Ag$_{2}$GaAsSe$_{4}$ (I-4, no. 82) | hybrid DFT (HSE06) | lattice parameter along the a axis: 6.073 Å | lattice constant c: 11.55 Å | volumetric mass density: 5.271 g/cm^3 | average nearest-neighbor distance ⟨d$_{NN}$⟩: 2.510 Å
FeIrNi$_{6}$ (P4/mmm, no. 123) | DFT (LDA) (remark: without LO-TO splitting) | top zone-centre optical mode: 281 cm-1
AgInAl$_{5}$ (P4/mmm, no. 123) | DFT-PBEsol | B$_{0}$: 69 GPa
Ir$_{2}$In$_{5}$ (C2/c, no. 15) | PET-OMat-S (machine-learned potential) | frequency of the lowest Γ-point optical mode (negative values denote imaginary frequencies): 53.44 cm-1
dimolybdenum trioxide (Mo$_{2}$O$_{3}$) (R-3c, no. 167), uniaxial strain ε = +2% along [11-20] | hybrid DFT (HSE06) | density of electronic states g(E) within roughly 0.2 eV on either side of the Fermi level: 0.097 states/eV per atom
B$_{2}$PN (Cmm2, no. 35), ordered, space group Pmm2, 67% unlike pairs | r²SCAN+rVV10 | volumetric mass density: 2.147 g/cm^3 | average nearest-neighbor distance ⟨d$_{NN}$⟩: 1.558 Å
monoclinic ferric niobate (P2/c, no. 13), +2% biaxial strain parallel to (001), zero out-of-plane strain | DFT (r2SCAN) | max. atomic spin moment m$_{s}$: 4.132 μ_B | ΔE vs. the undeformed cell: 10.78 meV/atom | half-trace of the in-plane stress tensor (compression negative): 8.088 GPa
ZnSnBi2 (I-42d) | PET-OMAD-S (machine-learned potential) (remark: without LO-TO splitting) | top zone-centre optical mode: 174 cm-1
C$_{2}$I$_{4}$O$_{2}$Pt$_{2}$ (C2/c, no. 15), +1.6% biaxial strain parallel to (010), zero out-of-plane strain | HSE06+D3(BJ) | computed band gap: 2.57 eV
ZrFeC$_{2}$ (P4/nmm, no. 129) | PET-OMat-S (machine-learned potential) | modulus of rigidity (Hill average): 111.0 GPa | E$_{Hill}$: 288.2 GPa | C$_{11}$: 400.3 GPa | C$_{12}$: 149.4 GPa | C$_{13}$: 143.6 GPa | C$_{33}$: 468.1 GPa
PoSe$_{3}$ (Im-3m, no. 229) | DFT (r2SCAN) | lattice parameter along the a axis: 5.920 Å | volumetric mass density: 7.138 g/cm^3 | average nearest-neighbor distance ⟨d$_{NN}$⟩: 2.960 Å | minimum distance from Se to its nearest neighbors: 2.960 Å | distance from Se to its farthest first-shell neighbor: 2.960 Å
Na$_{3}$BrI$_{2}$ (Cm, no. 8), Imm2 site ordering | HSE06+BSE | refractive index at λ = 589 nm from the Bethe–Salpeter equation: 1.877